Computed values

α-cristobalite SiO2(101) with 4.9 single silanols per nm², band of the O-H stretch of OH bonded to Ir and Si (one mode per cell) at the reacting site after the step O-H* + Ir(EtCp)(cod) → O-Ir(cod)* + EtCpH (cod = 1,5-cyclooctadiene), 1.6 nm² cell; rev-vdW-DF2 (remark: such values missed their lab check in r2SCAN+rVV10; the product may have lower forms); harmonic wavenumber: 3604 cm-1